At the HSE06 level, a Ga dangling bond (backed by three N) with Zn in place of the Ga near the interface of Al2O3 on Al0.25Ga0.75N(0001) (in the Al0.25Ga0.75N, 0.8 Å away from interface 1 with Al2O3, gallium face (0001)) (remark: one site in one model; a hybrid's energy for a metal is a doubtful reference; not checked against measurements) shows a passivation reaction energy (negative if exothermic) exchanging atoms with hcp Zn and α-Ga (Fermi level at mid-gap of Al0.25Ga0.75N) of 0.43 eV.